Computed values

MgCd3S2Se2 [R3m] / PBEsol / lowest zone-center optical phonon frequency (negative if imaginary) 29.94 1/cm
Re3MoS4Te4 [R3m] / MACE-MPA-0 (machine-learned potential) / lowest zone-center optical phonon frequency (negative if imaginary) 71.85 1/cm
Cs3KPd2H4 [Amm2] / r2SCAN / lowest zone-center optical phonon frequency (negative if imaginary) 28.28 1/cm
CsTlF2 [Amm2] / optB88-vdW (remark: doubtful: it relaxed to a cell whose proportions differ from the given one's by over 8%) / lowest zone-center optical phonon frequency (negative if imaginary) 26.98 1/cm